DFT results

Calculations on galena (PbS) [Fm-3m, #225] (+1.5% biaxial strain in the (111) plane) with DFT-PBEsol (remark: doubtful: the gap is so narrow that the bands may be crossed or inverted) yield a calculated smallest direct gap of 0.220 eV. Experimentally, unstrained PbS (rocksalt, Fm-3m) has a smallest direct gap of 0.41 eV (300 K, direct).
Calculations on rock-salt PbSe [Fm-3m] with DFT-PBEsol (remark: without LO-TO splitting) yield a highest zone-center phonon of 51 cm-1. Measurements on it find a zone-centre TO phonon of 5.4 meV (far-infrared reflection).
Calculations on CrSi2 [P6_422, #181] with DFT-PBE yield a formation energy of -0.34 eV/atom. As measured, CrSi2 (P6422) has a formation enthalpy of -23.1 kcal/mol (298 K).
With DFT-r2SCAN, we obtain for hcp Y [P6_3/mmc, #194] (+1.5% biaxial strain in the (0001) plane, other dimensions held) (remark: without LO-TO splitting) a highest zone-center phonon of 157 cm-1.
Calculations on PtRh [R-3m, #166] with DFT-r2SCAN yield a volume of 14.6 Å³/atom.
Calculations on Al2SeS [R3m] with DFT (LDA) yield a hole mass (harmonic mean over directions) of 0.464 m_e, a shear modulus (Hill average) of 20.51 GPa, a Young's modulus (Hill average) of 51.12 GPa, an elastic constant C11 of 109.5 GPa and an elastic constant C12 of 28.14 GPa.
Calculations on CdZnS2 [P-4m2, #115] (-2.4% biaxial strain in the (001) plane) with SCAN yield a calculated smallest direct gap of 1.849 eV.
Calculations on L10 PdZn [P4/mmm, #123] with DFT-r2SCAN yield a resistivity times mean free path, ρλ (in the basal plane) of 14.68 10⁻¹⁶ Ω m² and a resistivity times mean free path, ρλ (along c) of 7.363 10⁻¹⁶ Ω m².